DFT results

## zinc-blende SiGe (F-43m), (110) surface, 13.9 Å film, hydrogen-capped
PBE results
surface energy referenced to the bulk and molecular H₂: 0.238 J/m²